Simulation summary

adsorbed SiH2I2 on Si-terminated C54-TiSi2(111) by optB88-vdW//rev-vdW-DF2 (remark: the same calculation in rev-vdW-DF2 missed its lab check; a pose with a barely broken bond is lower; some starts fell apart, so it may be short-lived) → ΔE_ads (negative for stable adsorption) -0.58 eV, ΔE_f (vs. HI(g), SiH4(g), H2(g)) -1.95 eV
WOCl3 adsorbed on W(110) by optB88-vdW//rev-vdW-DF2 (remark: the same calculation in rev-vdW-DF2 missed its lab check) → ΔE_ads (negative for stable adsorption) -5.01 eV, formation energy referenced to solid W and gas-phase HCl, H2O and H2 -5.59 eV